At the PBE level, Lu3Pt4 (space group R-3) shows a modulus of elasticity in shear of 32.3 GPa and a modulus of elasticity of 89 GPa.
According to r2SCAN, NaRe2O6 (space group P4/mmm) has an energy of sulphidation by H2S of -0.75 eV per H₂S.
At the r2SCAN level, ordered Sn0.5Si0.5O2 (space group I41/amd) shows a modulus of elasticity in shear of 98 GPa and a modulus of elasticity of 256 GPa.
At the r2SCAN level, Ruddlesden-Popper Sr3Co2O7 shows a mean atomic volume of 12.0 Å³/atom.